DFT results

Formula & System & Method & Remark & Result \\
\hline
Cu(111) (clean surface) & C atom (in C2H5; bonded to 3 H and C; one of 2 alike) of the adsorbed product of the step ZnEt* → Zn* + Et* (earlier: ZnEt2 dissociates at its bond to Et), coverage 1.14 per nm² & r2SCAN+rVV10 & the product may have lower forms & d_min(C–H) 1.09 Å; C-H bond length (max) 1.10 Å; r(C-C) 1.53 Å; height along the surface normal, measured from the adsorbate-free slab's topmost heavy atom 2.7 Å \\
β-Si3N4(0001) slab terminated by 6.0 OH and 6.0 NH per square nanometer of surface & C atom (in C10H31N5Ta, which has no bond to the surface; bonded to 3 H and N; one of 10 alike) of reacted Ta(NMe2)5 (turned into C10H31N5Ta (with H from the slab, with no bond to the surface)), coverage 0.67 per nm² & r2SCAN+rVV10 & the surface is metastable, as it has a lower form; other products may be lower & d_min(C–H) 1.09 Å; C-H bond length (max) 1.10 Å; carbon–nitrogen bond length 1.45 Å; height along the surface normal, measured from the adsorbate-free slab's topmost heavy atom 5.1 Å \\
clean m-ZrO2(-111) & C atom (bonded to 3 H and Al; one of 2 alike) of intact adsorbed AlMe2(OiPr), coverage 0.75 per nm² & r2SCAN+rVV10 & - & d_min(C–H) 1.09 Å; C-H bond length (max) 1.10 Å; carbon–aluminum bond length 1.98 Å; height along the surface normal, measured from the adsorbate-free slab's topmost heavy atom 2.1 Å \\
Ru(0001) (clean surface) & C atom (bonded to 3 H and Hf, and to 2 Ru of the surface) of intact adsorbed HfCp2Me2, coverage 0.99 per nm² & r2SCAN+rVV10 & partly dissociated, with a bond stretched by over 18% & d_min(C–H) 1.11 Å; C-H bond length (max) 1.15 Å; carbon–hafnium bond length 2.57 Å; shortest adsorbate–surface C–Ru distance 2.17 Å; longest adsorbate–surface C–Ru bond 2.45 Å; height along the surface normal, measured from the adsorbate-free slab's topmost heavy atom 1.9 Å \\